SnGeSe₄ (P222₁, no. 17) (2 + 2 superlattice) was studied in DFT-HSE06, where its calculated bandgap equals 2.46 eV.

Within optB88-vdW, LiIr₂Sn₂ (Pmmn, no. 59) is found to have a calculated bandgap of 0.00 eV.

A sheet of Sb2SSe2 (two layers, parallel, Se over S) was studied in DFT (LDA), where its calculated bandgap equals 0.28 eV.

Experimentally, IrGe (Pnma) has a band gap of 0 eV (B13, MnP type, a metal, no gap). IrGe (Pnma, no. 62) was studied in HISS+SOC, where its calculated bandgap equals 0.00 eV.